Formula & Symmetry & Theory & Remark & Formation energy [eV per atom] \\
\hline
Li$_2$BiAsO$_6$ & R3 & PBE & doubtful: it includes the strain energy of another functional's geometry & -1.34 \\